Calculated properties

| formula | symmetry | case | method | remark | result |
|---|---|---|---|---|---|
| AlCu2Pt | Cmmm | - | SevenNet-l3i5 (machine-learned potential) | - | Hill-averaged shear modulus GH 44.87 GPa; VRH-averaged elastic modulus E 122.6 GPa; Hill-averaged Poisson ratio 0.366; longitudinal wave velocity of the polycrystalline aggregate 4.459 km/s; polycrystalline shear wave velocity 2.052 km/s; ΘD (elastic) 288.4 K |
| Se3W | P4/nmm | - | PET-MAD-S 1.6 (machine-learned potential) | - | Hill-averaged shear modulus GH 14.02 GPa; VRH-averaged elastic modulus E 36.32 GPa; elastic stiffness c11 95.38 GPa; elastic stiffness c12 71.34 GPa; elastic stiffness c13 19.01 GPa; elastic stiffness c33 12.77 GPa |
| O2SrZn | P3m1 | at 0.5 GPa | CHGNet 0.3.0 (machine-learned potential) | - | Hill-averaged shear modulus GH 14.60 GPa; VRH-averaged elastic modulus E 41.39 GPa; elastic stiffness c11 95.62 GPa; elastic stiffness c12 72.34 GPa; elastic stiffness c13 74.63 GPa; elastic stiffness c33 126.4 GPa |
| Co7GeSi | P3m1 | - | MACE-MPA-0 (machine-learned potential) | - | Hill-averaged shear modulus GH 59.44 GPa; VRH-averaged elastic modulus E 163.8 GPa; elastic stiffness c11 363.3 GPa; elastic stiffness c12 182.6 GPa; elastic stiffness c13 129.8 GPa; elastic stiffness c33 393.0 GPa |
| NiPd2Si6 | P-3m1 | - | PET-OMat-S (machine-learned potential) | doubtful: it relaxed to a cell whose proportions differ from the given one's by over 8% | Hill-averaged shear modulus GH 31.48 GPa; VRH-averaged elastic modulus E 87.17 GPa; elastic stiffness c11 174.5 GPa; elastic stiffness c12 100.0 GPa; elastic stiffness c13 101.9 GPa; elastic stiffness c33 176.8 GPa |
| KNa5S6 | Amm2 | - | PET-MAD-S 1.6 (machine-learned potential) | - | Hill-averaged shear modulus GH 9.73 GPa; VRH-averaged elastic modulus E 25.96 GPa; Hill-averaged Poisson ratio 0.335; longitudinal wave velocity of the polycrystalline aggregate 4.397 km/s; polycrystalline shear wave velocity 2.192 km/s; ΘD (elastic) 255.0 K |
| Ba2P2Pb | Cmc2_1 | - | PET-OMat-S (machine-learned potential) | - | Hill-averaged shear modulus GH 13.93 GPa; VRH-averaged elastic modulus E 36.31 GPa; Hill-averaged Poisson ratio 0.303; longitudinal wave velocity of the polycrystalline aggregate 3.007 km/s; polycrystalline shear wave velocity 1.597 km/s; ΘD (elastic) 165.6 K |
| MoO3 | Pm-3m | - | PET-MAD-S 1.6 (machine-learned potential) | - | Hill-averaged shear modulus GH 109.2 GPa; VRH-averaged elastic modulus E 279.5 GPa; elastic stiffness c11 532.9 GPa; elastic stiffness c12 50.14 GPa; elastic stiffness c44 60.09 GPa; Hill-averaged Poisson ratio 0.279 |